formula; symmetry; case; functional; remark; result
Au2 Bi1 Mg1; P4/mmm; -; r2SCAN+D4; -; "density of states within about 0.2 eV of the Fermi level 0.305 states/eV per atom; mean Fermi velocity 9.463 10⁵ m/s"
Ac1 Br6 In2 Rb1; R3; zinc on the indium site (ZnIn) (site 1 of 2), 1 out of 6; B3PW91; doubtful; calculated widest gap near the Fermi level 1.520 eV